Simulation summary

[LDA] C₁₈H₁₂CuS₁₂ [P1̄], (010) biaxial strain, ε = +1.5%: calculated energy gap = 0.00 eV
[r2SCAN+D3(BJ)] ZrS₅ [Cmcm]: volume per atom = 22.2 Å³ per atom